When ScBiSb2S3Te3 (Pm, monoclinic) is calculated with HSE06+D3, the mean Bi–neighbor distance (6 nearest neighbors) is 3.010 Å and the mean Sc–neighbor distance (6 nearest neighbors) is 2.756 Å.

We ran r²SCAN on InPd4BiSb2 (Imm2) and found that its mean Bi–neighbor distance (6 nearest neighbors) is 2.818 Å.

When Bi3SbSeTe5 (Imm2, orthorhombic) is calculated with r²SCAN, the mean Bi–neighbor distance (6 nearest neighbors) is 3.172 Å.

We ran r²SCAN on Sc5Bi3SbTe (Cm, monoclinic) and found that its mean Bi–neighbor distance (6 nearest neighbors) is 2.987 Å and its mean Sb–neighbor distance (6 nearest neighbors) is 2.949 Å.